First-principles data

r2SCAN+rVV10 gives bis(ethylbenzene)molybdenum adsorbed on hydroxylated m-ZrO$_2$(-111) with 4.5 × 10¹⁴ bridging OH/cm² (1.33 nm² cell) a d$_{min}$(H_molecule–Zr_surface) of 2.59 Å and a net QTAIM (Bader) charge of the adsorbed species of 0.02 e.

a collision-limit estimate on ωB97M(2)//PBE0-D3(BJ) gives the gas-phase reaction AlMe3(OH2) → AlMe3 + H2O (remark: not checked against measurements) a maximum possible log10 k∞ at 200 °C, k∞ in s⁻¹ of 9.7, a maximum possible log10 k∞ at 300 °C, k∞ in s⁻¹ of 10.9 and a maximum possible log10 k∞ at 400 °C, k∞ in s⁻¹ of 11.6.

PBEsol predicts that the Mo-Mo contact between bcc (110) faces with interfacial Si at 3.6 at/nm² (listed from the bottom up, close-packed rows parallel) (remark: the same calculation in r2SCAN missed its lab check; an idealized interface; the parted faces rebuild) has a separation energy per unit area at the weakest plane of 5.66 J/m².

HISS predicts that Si dangling bond back-bonded to two Si and one O near the SiO$_2$/Si(001) interface (1.3 Å into the Si from interface 1) (remark: one site in one model; the same calculation in HSE06 failed its lab check) has an effective correlation energy U (negative for negative-U behavior), charge state 0 of 1.17 eV.

HSE06 predicts that Sr on C's site in 3C-SiC (space group F-43m) (remark: not converged with the cell's size) has a (+1/+2) defect level above the top of the valence band of 1.54 eV and a (+1/+2) defect level below the bottom of the conduction band of 0.69 eV.

optB88-vdW//rev-vdW-DF2 predicts that the reaction Al(C2H5)2(acac)* → Al(C2H5)(acac)* + C2H5* on Al/Ir-terminated IrAl(110) (acac: acetylacetonate) (remark: the same calculation in rev-vdW-DF2 missed its lab check) has an E$_{TS}$ relative to the gas-phase reactant of -1.47 eV.

rev-vdW-DF2//r2SCAN+rVV10 gives the reaction H2S(g) → S(surface) + H2(g) on initially unpassivated nickel (111) surface with sulfur adsorbed to an areal density of 19.2 atoms/nm² (0.62 nm² cell) (remark: r2SCAN+rVV10 missed its lab check; a rebuilt layer, which a real surface needn't reach; its electronic state is in doubt) a cumulative average reaction energy up to this coverage, starting from zero of -1.11 eV.

LAK on r2SCAN geometries predicts that an O atom (bonded to 1 In, 1 Ga and 1 Zn; 1.89 Å from the defect) at interstitial H (charge +1; as a hydroxyl; nearest metals In at 2.5 Å, Ga at 2.7 Å, In at 2.7 Å, In at 2.8 Å and In at 3.1 Å) in amorphous mixed oxide of indium, gallium and zinc in the atomic proportions 2:1:1 (remark: such values missed their lab check; a learned potential made the glass) has a ¹⁷O C_Q of 3.50 MHz.

rev-vdW-DF2 predicts that the splitting of an adsorbed C$_2$H$_4$ molecule into 2 CH$_2$ adspecies on Ru(10-15) (remark: not checked against measurements) has a Δ$_r$E for separately adsorbed species of 0.13 eV.

r2SCAN+rVV10 gives the reaction BCl3(g) + H* → BCl2* + HCl(g) (exchange with a surface group; the two bonds swap partners) at a surface Si atom on (111)-oriented Si surface capped with H atoms (1.15 nm² cell) a change in the supercell dipole moment along the outward surface normal from the pre-reaction surface to the TS of -0.31 e Å, a Hirshfeld (stockholder) charge of the reacting Si atom in the transition structure of 0.05 e, a Hirshfeld (stockholder) charge of the reacting H atom in the transition structure of 0.01 e, a Hirshfeld (stockholder) charge of the reacting B atom in the transition structure of 0.07 e, a Hirshfeld (stockholder) charge of the reacting Cl atom in the transition structure of -0.08 e and a change in slab dipole per cell along the outward normal from before to after the step, once any volatile product has left of -0.07 e Å.

transition-state theory on HSE06-D3(BJ)//r2SCAN+rVV10 gives the reaction O-H* + Ru(dmpd)2 → O-Ru(dmpd)* + Hdmpd (Ru(dmpd)2 = bis(2,4-dimethylpentadienyl)ruthenium) at a full inhibitor layer of acetic acid (bound by AcOH + OH* → C2H3O2* + H2O; 0.7 per nm²) on SiOCH, modeled as methylated amorphous SiO$_2$ with 2.8 Si-CH$_3$ and 1.4 OH per nm² (1.45 nm² cell, gas at 10 Pa) (remark: not checked against measurements; a higher saddle may lie on the way; from a constrained structure, not a true saddle; one patch of a glass that a learned potential made; the slab may have a lower form; the true top may be higher; with estimated vibrations) an activation energy of the reaction from the adsorbed state, from the local Arrhenius slope at 250 °C of 2.69 eV, a decadic logarithm of the rate coefficient in s⁻¹ for reaction out of the adsorbed state at 250 °C of -11.5, a log10 of the backward rate constant (s⁻¹) at 250 °C of 12.4 and a lg of the reactive collision probability at the surface at 250 °C of -24.6.

LAK on r2SCAN geometries predicts that a Ga atom (bonded to 4 O at 1.84 to 1.88 Å) in low-density amorphous InGaZnO$_4$ (5.53 g/cm³) (defect-free, quenched sample 3) (remark: such values missed their lab check; a learned potential made the glass) has a ⁷¹Ga quadrupolar coupling constant C_Q of 12.0 MHz.